Crystal  Symmetry  System  Functional  Result
Ca2NiAl4Ge2  I4/mmm  start: r²SCAN  G₀W₀@r2SCAN  Z(E$_{F}$) from r2SCAN-based G0W0 0.70; G0W0 band narrowing at the Fermi level (r2SCAN starting point) -9 %; r2SCAN+G0W0 occupied QP bandwidth 8.51 eV
MnW$_{2}$VB$_{4}$  Imm2, no. 44  -  r2SCAN, from the optical spectrum  plasma frequency of the conduction electrons 3.38 eV
RuTi$_{3}$  Fm$\bar{3}$m, no. 225  -  r²SCAN  magnetic moment per atom 0.72 Bohr magnetons per atom
Heusler MnNi$_{2}$Sb  -  j: 0.55, double counting: fixed, bands: r2scan, kelvin: 600  r2SCAN+DMFT at 600 K with J = 0.55 eV and a fixed double counting  relative resistivity variation (assumed scattering rate 1/τ → 0.1/τ) 16 %; paramagnetic PF (DMFT, 600 K) 2.1 μW/(cm K²); κ$_{el}$ (DMFT, PM phase, T = 600 K) 11.0 W m⁻¹ K⁻¹
ZnGeAsP  I2$_{1}$2$_{1}$2$_{1}$, no. 24  -  r2SCANh  computed E$_{g}$ 1.70 eV
1T-rhodium ditelluride  P$\bar{3}$m1, no. 164  -  r2SCAN, from the optical spectrum  plasma frequency of the conduction electrons 5.36 eV
AlK$_{2}$HF$_{4}$  P4/mmm, no. 123  -  HSE06  computed smallest direct gap 7.83 eV; ρ 2.35 g/cc; energy relative to competing phases 12 meV atom⁻¹
AlBa$_{2}$  C2/m, no. 12  (1 0 0) surface plane  r2SCAN+rVV10  specific surface energy 0.34 J m-2